Computed values

Ru at the Cu Σ3 (111)[1-10] symmetric tilt GB (fcc) (one solute atom per 0.66 nm²) was studied in GGA-PBEsol (remark: only its sign in r2SCAN was checked against measurements), where its change in Griffith work of interfacial separation per solute atom (Rice-Wang, negative if embrittling), solute at the energetically preferred site on either fracture surface equals 0.09 eV.